Computed values

copper (Cu) in Fm$\bar{3}$m, pair of substitutional Al and Mo atoms on the Cu sublattice, 108 atoms in the defect-free supercell / r2SCAN / Al–Mo separation in the most stable configuration found 2.64 Å